Within r²SCAN, amorphous W0.62Zr0.21N0.17 (remark: a learned potential made the glass) is found to have a mean coordination by solid-angle shells of 11.340 and a mean bond length by solid-angle shells of 2.845 Å.
Within r²SCAN, Co0.56B0.28Hf0.1Ni0.06 glass (remark: a learned potential made the glass; the density missed its lab check) is found to have a mean coordination by solid-angle shells of 11.820 and a mean bond length by solid-angle shells of 2.421 Å.
Ti0.5Zr0.31B0.19 glass was studied in r²SCAN (remark: a learned potential made the glass; the density missed its lab check), where its mean coordination by solid-angle shells equals 11.710 and its mean bond length by solid-angle shells equals 2.86 Å.
Within r²SCAN, Ti0.57Cu0.33B0.1 glass (remark: a learned potential made the glass; the density missed its lab check) is found to have a mean coordination by solid-angle shells of 12.073 and a mean bond length by solid-angle shells of 2.708 Å.
amorphous Fe66B16P12Zr6 was studied in r²SCAN (remark: a learned potential made the glass; the density missed its lab check), where its mean coordination by solid-angle shells equals 11.760 and its mean bond length by solid-angle shells equals 2.517 Å.
Within r²SCAN, amorphous Fe72B15Zr7Cr6 (remark: a learned potential made the glass; the density missed its lab check) is found to have a mean coordination by solid-angle shells of 12.200 and a mean bond length by solid-angle shells of 2.555 Å.
Fe0.41B0.23Co0.23Zr0.13 glass was studied in r²SCAN (remark: a learned potential made the glass; the density missed its lab check), where its mean coordination by solid-angle shells equals 11.880 and its mean bond length by solid-angle shells equals 2.521 Å.
Fe0.41P0.22Zr0.19Co0.18 glass was studied in r²SCAN (remark: a learned potential made the glass; the density missed its lab check), where its mean coordination by solid-angle shells equals 11.820 and its mean bond length by solid-angle shells equals 2.667 Å.
Within r²SCAN, amorphous Co83Zr10Ta7 (remark: a learned potential made the glass; the density missed its lab check) is found to have a mean coordination by solid-angle shells of 12.465 and a mean bond length by solid-angle shells of 2.61 Å.
Within r²SCAN, Ti0.54Ni0.46 glass (remark: a learned potential made the glass; the density missed its lab check) is found to have a mean coordination by solid-angle shells of 12.363 and a mean bond length by solid-angle shells of 2.70 Å.
Within r²SCAN, Ni0.59Ti0.25Nb0.09Zr0.07 glass (remark: a learned potential made the glass; the density missed its lab check) is found to have a mean coordination by solid-angle shells of 12.203 and a mean bond length by solid-angle shells of 2.677 Å.
Co0.48Fe0.31B0.15Zr0.06 glass was studied in r²SCAN (remark: a learned potential made the glass; the density missed its lab check), where its mean coordination by solid-angle shells equals 12.185 and its mean bond length by solid-angle shells equals 2.506 Å.
Co0.75B0.15Sc0.1 glass was studied in r²SCAN (remark: a learned potential made the glass; the density missed its lab check), where its mean coordination by solid-angle shells equals 12.140 and its mean bond length by solid-angle shells equals 2.495 Å.